cubic Ge₇Hf₆Pd₁₆ in Fm3̄m was studied in DFT (LDA), where its bulk modulus B equals 200 GPa.

tetragonal Ba₅BiO₇Sc₂ in P4/mmm was studied in DFT (r2SCAN), where its density equals 5.96 g/cm^3, its formation energy with respect to competing phases equals -4 meV/atom, its cohesive energy E_c equals 5.67 eV/atom and its N(E_F) equals 0.06 per eV per atom.

monoclinic Al₃CdN₅Si in P2₁ was studied in hybrid DFT (HSE06), where its formation enthalpy equals -1.11 eV/atom.

Within r2SCAN+rVV10, the (210) surface of La3NTe3 in Pnma is found to have a surface energy per unit area of 0.63 J/m².

The Hᵢ defect in tetragonal AlInSb₂ in I4̄2d was studied in the study of a defect (r2SCAN+rVV10, against HSE06's band edges), where its defect formation energy at mid-gap under the most favorable growth conditions equals 1.75 eV.

The (111) surface of Mg3Cu2Be in Fd-3m was studied in DFT (r2SCAN), where its surface energy per unit area equals 1.20 J/m².

Within DFT (r2SCAN), the (111̄) facet of monoclinic AlCs₃O₃ in C2/m is found to have a surface energy per unit area of 0.21 J/m².

half-Heusler MgCuSb in F-43m was studied in DFT (r2SCAN), where its formation enthalpy equals -0.34 eV/atom.

monoclinic AgAlAs₂Ca₃Se₂ in P2/m was studied in hybrid DFT (HSE06), where its formation enthalpy equals -1.39 eV/atom.

Within DFT-PBEsol, rhombohedral Li₆O₆TiTl₂ in R3̄ is found to have a density of 5.35 g/cm^3 and a formation energy with respect to competing phases of 177 meV/atom.

monoclinic Cs₄Ga₃InSe₈ in Cc was studied in hybrid DFT (HSE06), where its computed smallest direct gap equals 2.76 eV and its computed band gap including spin-orbit coupling equals 2.69 eV.

Within DFT (r2SCAN), triclinic PdSi₁₅Ta₄₈ in P1 is found to have a bulk modulus B of 219 GPa.

Within r2SCAN+rVV10, monoclinic rubidium carbonate (Rb₂CO₃) in P2₁/c is found to have a shear modulus G of 13 GPa and a modulus of elasticity of 34 GPa.

Within DFT (r2SCAN), monoclinic ClLa₂S₆SrTa in P2₁ is found to have a shear modulus G of 20 GPa and a modulus of elasticity of 51 GPa.

tetragonal Al₇Cs₂Ir₉Sb₂ in P4/nmm was studied in r2SCAN+rVV10, where its density equals 9.88 g/cm^3, its cohesive energy E_c equals 5.89 eV/atom and its N(E_F) equals 0.24 per eV per atom.

Within hybrid DFT (HSE06), monoclinic HfLi₁₇MnO₃₆Ta₁₇ in Cm is found to have a computed electronic band gap of 2.50 eV.

KHf3TaC3S2 in R3m was studied in DFT (r2SCAN), where its atomic volume equals 15.3 A^3/atom.

Pt14ZnGe in R3m was studied in DFT (r2SCAN), where its formation enthalpy equals -0.14 eV/atom.

Within r2SCAN+rVV10, the (001) surface of Bi2MgO4 in P21/c is found to have an IP of 4.88 eV.

tetragonal Ga₂HfO₁₂Sr₄W in P4/m was studied in DFT (r2SCAN), where its net spin moment equals 0.00 μB per atom.

Within DFT (r2SCAN), CoMn3MoN5 in Pnma is found to have a density of 7.01 g/cm^3, a formation energy with respect to competing phases of 23 meV/atom, a cohesive energy E_c of 4.87 eV/atom and a N(E_F) of 0.28 per eV per atom.

The (0001) facet of hexagonal CsHfN₄Re in P6₃ was studied in r2SCAN+rVV10 (remark: may be polar), where its surface energy per unit area equals 1.30 J/m².

Al4Si3O12 in I-42d was studied in hybrid DFT (HSE06), where its computed electronic band gap equals 7.50 eV.

Within DFT (r2SCAN), trigonal C₈Hf₃Nb₆ in P3̄1m is found to have a density of 9.43 g/cm^3, a formation energy with respect to competing phases of -13 meV/atom, a cohesive energy E_c of 7.83 eV/atom and a N(E_F) of 0.17 per eV per atom.

cubic Ba₂HfO₆Sn in Fm3̄m was studied in a search for surface states (r2SCAN), where its computed total extent of surface states into the band gap equals 2.31 eV, its computed extension of filled surface states into the gap from the valence band edge equals 0.60 eV and its computed band gap narrowing due to unoccupied surface states equals 1.70 eV.

Within DFT (r2SCAN), cubic AlLi₂Ta in F4̄3m is found to have a bulk modulus B of 72 GPa.

Within r2SCAN+U, triclinic Bi₂₂Cu₈GdO₄₈Y in P1 is found to have a density of 8.62 g/cm^3 and a formation energy with respect to competing phases of 82 meV/atom.

Within DFT (r2SCAN), AgCu3I4 in I-42m is found to have a bulk modulus B of 39 GPa.

Within DFT (r2SCAN), monoclinic Ag₃Al₂Au₆MgO₆ in Cm is found to have a bulk modulus B of 150 GPa.

tetragonal Co₈Re in I4/mmm was studied in DFT (r2SCAN), where its maximum local magnetic moment equals 1.92 μ_B, its magnetization equals 1.68 T, its unsigned degree of spin polarisation at E_F equals 26 % and its magnetic energy difference ΔE = E_other − E_FM (lowest-energy other order) equals 28 meV per magnetic atom.

orthorhombic In₆Ni₂RuTe in Fmm2 was studied in DFT (r2SCAN), where its density equals 8.53 g/cm^3, its cohesive energy E_c equals 3.38 eV/atom and its N(E_F) equals 0.354 per eV per atom.

hexagonal AgIn₃Zr₅ in P6₃/mcm was studied in DFT (r2SCAN), where its formation enthalpy equals -0.31 eV/atom.